Simulation summary

PET-OMAD-S (machine-learned potential) run on monoclinic Br2Cl2CsOV (No. 5) (remark: doubtful: the cell and its end members may not have kept one structure) finished: ΔE_mix vs. C2 CsVOCl4 and C2 CsVOBr4 = -0.783 meV/atom
HSE06 hybrid DFT run on triclinic BrCl3CsOV (No. 1) finished: ΔE_mix vs. C2 CsVOCl4 and C2 CsVOBr4 = 1.718 meV/atom
mBEEF run on CsVOBr3Cl (P1) finished: ΔE_mix vs. C2 CsVOCl4 and C2 CsVOBr4 = -0.751 meV/atom